{"compound": "β-Si3N4(0001) with 6.0 F and 6.0 NH per nm², after adsorbing 4.0 HF per nm²", "system": "reaction HF(g) → HF(surface, split or whole), 1.50 nm² cell", "method": "RPBE//r2SCAN+rVV10", "remark": "not checked against measurements; a rebuilt layer, which a real surface needn't reach", "average ΔE of reaction over the coverage range from zero to the present coverage [eV]": -0.68, "mean energy change of the reaction on going from 2.7 nm⁻² to this coverage [eV]": -0.80}
{"compound": "initially bare InP(110), after adsorbing 20.4 F per nm²", "system": "reaction 1/2 F2(g) → F(surface), 1.47 nm² cell", "method": "HSE06//r2SCAN+rVV10", "remark": "r2SCAN+rVV10 missed its lab check on metals; a rebuilt layer, which a real surface needn't reach", "average ΔE of reaction over the coverage range from zero to the present coverage [eV]": -3.32, "mean energy change of the reaction on going from 16.3 nm⁻² to this coverage [eV]": -3.29}
{"compound": "(0001) surface of GaN, three quarters of its topmost gallium atoms capped by OH and the remainder by H2O, following adsorption of 3.8 HCl per square nanometer", "system": "reaction HCl(g) → HCl(surface, split or whole), in-plane supercell area: 1.05 nm2", "method": "HSE06//r2SCAN+rVV10", "remark": "not checked against measurements; a rebuilt layer, which a real surface needn't reach; the polar slab has an unscreened field; the starting surface has a lower form", "average ΔE of reaction over the coverage range from zero to the present coverage [eV]": -0.94, "mean energy change of the reaction on going from 1.9 nm⁻² to this coverage [eV]": -0.67}
{"compound": "initially bare m-HfO2(-111) at an oxygen replacement density of 5.3 nm⁻², with 2 Br taking the place of each O", "system": "reaction O(surface) + Br2(g) → 2 Br(surface) + 1/2 O2(g), in-plane supercell area: 1.31 nm2", "method": "RPBE//r2SCAN+rVV10", "remark": "not checked against measurements; a rebuilt layer, which a real surface needn't reach", "average ΔE of reaction over the coverage range from zero to the present coverage [eV]": 1.21}
{"compound": "clean Ir(111) surface after uptake of 1.3 Cl atoms/nm²", "system": "reaction HCl(g) → Cl(surface) + 1/2 H2(g), in-plane supercell area: 0.76 nm2", "method": "RPBE//r2SCAN+rVV10", "remark": "r2SCAN+rVV10 missed its lab check", "average ΔE of reaction over the coverage range from zero to the present coverage [eV]": -0.34}
{"compound": "restructured amorphous SiO2 bearing OH groups, of which 0.7 per nm² have been replaced with fluorine", "system": "reaction OH(surface) + 1/2 F2(g) → F(surface) + 1/2 O2(g) + 1/2 H2(g), in-plane supercell area: 1.45 nm2", "method": "r2SCAN+rVV10", "remark": "not checked against measurements; one patch of a glass that a learned potential made", "average ΔE of reaction over the coverage range from zero to the present coverage [eV]": -0.71}
{"compound": "H adsorbed on clean Si(111)-2×2 (adatom and rest-atom structure), 2.6 atoms/nm²", "system": "reaction 1/2 H2(g) → H(surface), in-plane supercell area: 1.53 nm2", "method": "RPBE//r2SCAN+rVV10", "remark": "r2SCAN+rVV10 missed its lab check on metals; a rebuilt layer, which a real surface needn't reach", "average ΔE of reaction over the coverage range from zero to the present coverage [eV]": -0.86, "mean energy change of the reaction on going from 1.3 nm⁻² to this coverage [eV]": -0.99}
{"compound": "clean Cu(111) surface after uptake of 4.6 F atoms/nm²", "system": "reaction F(g) → F(surface), in-plane supercell area: 0.66 nm2", "method": "r2SCAN+rVV10", "remark": "this method missed its lab check", "average ΔE of reaction over the coverage range from zero to the present coverage [eV]": -4.04}
{"compound": "initially bare Mo(110), after adsorbing 14.3 F per nm²", "system": "reaction 1/2 F2(g) → F(surface), 0.84 nm² cell", "method": "RPBE//r2SCAN+rVV10", "remark": "r2SCAN+rVV10 missed its lab check", "average ΔE of reaction over the coverage range from zero to the present coverage [eV]": -3.53, "mean energy change of the reaction on going from 10.7 nm⁻² to this coverage [eV]": -3.21}
{"compound": "rutile-type TiO2(110) slab with 1.7 HBr per nm² adsorbed on its originally bare surface", "system": "reaction HBr(g) → HBr(surface, split or whole), in-plane supercell area: 1.15 nm2", "method": "rev-vdW-DF2//r2SCAN+rVV10", "remark": "not checked against measurements; sensitive to the slab's thickness", "average ΔE of reaction over the coverage range from zero to the present coverage [eV]": -1.33, "mean energy change of the reaction on going from 0.9 nm⁻² to this coverage [eV]": -1.29}
{"compound": "clean Al(111) surface after uptake of 14.5 H atoms/nm²", "system": "reaction 1/2 H2(g) → H(surface), in-plane supercell area: 0.83 nm2", "method": "RPBE//r2SCAN+rVV10", "remark": "r2SCAN+rVV10 missed its lab check; a rebuilt layer, which a real surface needn't reach", "average ΔE of reaction over the coverage range from zero to the present coverage [eV]": 0.19, "mean energy change of the reaction on going from 10.9 nm⁻² to this coverage [eV]": 0.14}
{"compound": "fluorinated (0001) face of wurtzite-structure ZnO bearing 5.6 fluorine bridges per square nanometer, plus 2 fluorine atoms in place of each of 0.9 oxygen atoms per square nanometer", "system": "reaction O(surface) + F2(g) → 2 F(surface) + 1/2 O2(g), in-plane supercell area: 1.08 nm2", "method": "RPBE//r2SCAN+rVV10", "remark": "not checked against measurements; a rebuilt layer, which a real surface needn't reach; the polar slab has an unscreened field", "average ΔE of reaction over the coverage range from zero to the present coverage [eV]": -4.40}